First-principles data

Compound & Space group & Functional & Result \\
\hline
WRh8 & I4/mmm & r²SCAN & DOS at E$_{F}$ with SOC 0.96 per eV per atom; spin-orbit-corrected cohesive energy E$_{coh}$ 5.66 eV/atom \\
PuRuB$_{4}$ & Cmmm & r²SCAN & DOS at E$_{F}$ with SOC 0.34 per eV per atom \\
Ni4IrCu & C2/m & r²SCAN & DOS at E$_{F}$ with SOC 1.15 per eV per atom; spin-orbit-corrected cohesive energy E$_{coh}$ 4.73 eV/atom \\
TaRh4In3 & P4/mmm & r²SCAN & DOS at E$_{F}$ with SOC 0.52 per eV per atom \\
BaIn$_{6}$Sn$_{2}$ & P4/mmm & r²SCAN & DOS at E$_{F}$ with SOC 0.44 per eV per atom \\
NiPtCu$_{6}$ & P4/mmm & r²SCAN & DOS at E$_{F}$ with SOC 0.49 per eV per atom; spin-orbit-corrected cohesive energy E$_{coh}$ 4.19 eV/atom \\
PuBr$_{5}$Cl & Cm & r2SCAN+rVV10 & DOS at E$_{F}$ with SOC 0.26 per eV per atom \\
HfTi$_{2}$C & Cmmm & r²SCAN & DOS at E$_{F}$ with SOC 0.73 per eV per atom; spin-orbit-corrected cohesive energy E$_{coh}$ 6.23 eV/atom \\